Computed values

crystal  space group  system  theory  result
Nb3 O10 Pa1  P6/mmm, No. 191  -  r²SCAN+rVV10  modulus of elasticity in shear 105 GPa; Young's modulus 273 GPa
Ba1 Fe2 N2  Pmmn, No. 59  -  r2SCAN meta-GGA  E_form -0.32 eV atom⁻¹
HfTiO4  P2/c  (010) surface  r2SCAN meta-GGA  surface energy per unit area 1.97 J/m^2
V4CN3  P-6m2  -  r2SCAN meta-GGA  average volume per atom 8.7 Å³/atom
Co1 Fe1 Ge2  P2₁, No. 4  (201) facet  r2SCAN meta-GGA  surface energy per unit area 1.27 J/m^2
Br2 Cd1 Cl1 Cs1  P4/mmm, No. 123  temperature: 600, bands: hse06, doping: 21  Boltzmann transport at a constant relaxation time (r²SCAN's bands fitted to HSE06's, with spin-orbit coupling)  maximum n-type power factor at 600 K (τ = 10 fs) 5.4 μW/(cm K²); maximum n-type power factor along the best axis at 600 K (τ = 10 fs) 5.6 μW/(cm K²); n-type PF_best/PF_worst at 600 K and the optimal doping for the best axis 1.2; thermoelectric power for 10²¹ holes/cm³ at 600 K assuming a constant relaxation time 124 uV/K; m*_cond (p = 10²¹ cm⁻³, T = 600 K) 1.28 m₀; Nv*K* (p = 10²¹ cm⁻³, T = 600 K) 2.5
B1 O4 V1  I4̄, No. 82  -  r²SCAN+U  calculated density 2.50 g/cm^3; E_compound − E_competing phases 17 meV/atom
Ga2 O10 Si3 Tl2  Fdd2, No. 43  temperature: 300  Boltzmann equation in PET-MAD, on a structure that the potential relaxed and DFT didn't  off-diagonal fraction κOD/κL at room temperature (phonon Boltzmann transport, MLFF) 61.12 %; 4ph share of the total scattering rate of heat-carrying phonons at room temperature (phonon BTE with an ML potential) 20.0 %; mean free path above which phonons carry half of the heat at room temperature (Boltzmann transport, machine-learned potential) 1.1 nm; κL along a at room temperature (MLIP, BTE) 0.44 W m-1 K-1; κL along b at room temperature (BTE, MLIP) 0.69 W m-1 K-1; lattice thermal conductivity along the c axis at room temperature (BTE, MLIP) 0.84 W m-1 K-1
lanthanum metaborate  C2/c, No. 15  temperature: 300  HSE06 hybrid DFT  component of the lattice thermal conductivity tensor along c at room temperature (DFT-HSE06, BTE) 2.78 W m-1 K-1
As1 Te1 Zr1  Immm, No. 71  -  r2SCAN meta-GGA  calculated density 6.74 g/cm^3; E_compound − E_competing phases -4 meV/atom; cohesive energy (E_coh) 4.63 eV atom⁻¹; Fermi-level density of states 0.12 per eV per atom
strontium tungsten oxide  P2₁/c, No. 14  -  DD-r²SCANH with spin-orbit coupling  calculated band-gap energy 8.01 eV
LiThAgAsP  P3m1  no spin  HSEsol  calculated smallest direct gap 1.76 eV; calculated density 7.22 g/cm^3
HfTi2Mo3Si12  C222  -  r2SCAN meta-GGA  E_form -0.47 eV atom⁻¹
Sc1 Te6 Zr1  Pm, No. 6  -  r²SCAN+D4  net spin moment 0.00 μB per atom
Li1 Na1 S3 Sc1 Se1 Y1  R3̄m, No. 166  -  r2SCAN meta-GGA  calculated density 3.36 g/cm^3; E_compound − E_competing phases 24 meV/atom; cohesive energy (E_coh) 4.80 eV atom⁻¹
Al2 B8 Ba4 Cl3 Na1 O18  P4₂nm, No. 102  -  r2SCAN meta-GGA  minimum principal piezoelectric strain coefficient for a field along the polar axis -0.5 pC/N; highest piezoelectric coupling k² for thickness-shear vibration 0.5 %; maximum effective transverse piezoelectric coefficient e31,f 0.16 C/m²; maximum energy harvesting figure of merit e31,f²/ε 0.4 GPa